Simulation summary

## non-crystalline Si–As–Te (37 at.% Si, 6 at.% As and 57 at.% Te)
r²SCAN+rVV10 results
remark: a learned potential made the glass
mass density (ρ): 4.255 g/cm^3
Young's modulus: 19.6 GPa
CN_avg: 2.81
bond length (mean): 2.514 Å
formation energy: 0.0342 eV per atom

## non-crystalline Ta$_{0.41}$Ti$_{0.34}$Hf$_{0.25}$O$_x$
r²SCAN with HSE06's shift results
remark: a learned potential made the glass
computed band gap energy by the Tauc method: 4.38 eV
refractive index n at λ = 633 nm: 2.207

## non-crystalline Ta-Si-Y-O-N (cation ratio Ta:Si:Y = 38:37:25, N/(N+O) = 0.4)
a learned potential results
mass density (ρ): 5.760 g/cm^3
atom density: 74.00 atoms/nm³
cation coordination number (average): 5.188

## amorphous La50Si22Ta15Al13 oxide
HSE06 results
remark: a learned potential made the glass
computed energy gap including band tails: 5.43 eV

## non-crystalline Zn$_{0.39}$Ge$_{0.28}$W$_{0.2}$Ga$_{0.13}$O$_x$
r2SCAN results
remark: a learned potential made the glass
zero-frequency dielectric constant: 10.8

## non-crystalline Ta$_{0.55}$Ti$_{0.45}$O$_x$
r2SCAN results
remark: a learned potential made the glass
zero-frequency dielectric constant: 23.6

## non-crystalline Si$_{0.48}$Al$_{0.27}$Ca$_{0.25}$O$_x$
r²SCAN with HSE06's shift results
remark: a learned potential made the glass
computed band gap energy by the Tauc method: 6.53 eV
refractive index n at λ = 633 nm: 1.576

## amorphous Ge32S38Te18Se12
r²SCAN with HSE06's shift results
remark: a learned potential made the glass
refractive index n at λ = 1550 nm: 2.541

## amorphous Sb35Ge16Se49
r²SCAN with HSE06's shift results
remark: a learned potential made the glass; this method failed a lab check: Tauc gap, between like materials
computed band gap energy by the Tauc method: 0.894 eV

## non-crystalline As–Se–S (5 at.% As, 25 at.% Se and 70 at.% S)
r²SCAN+rVV10 results
remark: a learned potential made the glass
mass density (ρ): 2.714 g/cm^3
Young's modulus: 9.96 GPa
CN_avg: 2.05
bond length (mean): 2.164 Å
formation energy: 0.0817 eV per atom

## non-crystalline silicon-carbon-nitrogen (5 at.% Si, 90 at.% C and 5 at.% N, 3.523 g/cm3)
r²SCAN with HSE06's shift results
remark: a learned potential made the glass; this method failed a lab check: refractive index
refractive index n at λ = 633 nm: 2.560

## amorphous Zn45Ge30W20In5 oxide
r²SCAN+rVV10 results
remark: a learned potential made the glass
mass density (ρ): 5.530 g/cm^3
Young's modulus: 66.8 GPa
avg. CN of cations: 4.57
bond length (mean): 1.908 Å
formation energy: -1.84 eV per atom